With MEAM (force field), we obtain for a (100)-oriented orthorhombic CoMn5 surface (Cmmm) (5.2 Å slab) a specific surface energy of 1.68 J/m2. With PET-OMat-S (machine-learned potential), we obtain for the Ni_Pt defect (12-fold site) in tetragonal Bi2CaP2Pt7 (I4/mmm) (1 out of 14) a substitution energy of 0.96 eV.